DFT results

According to r2SCAN, C2 Cr1 Hf1 Mg2 N2 [P63/mmc] has a calculated band gap of 0.0 eV.